Calculated properties

[MS-B86bl] CoIn5 (I4/mcm, no. 140): electronic density of states near the Fermi level (within about 0.4 eV) = 0.482 states/eV per atom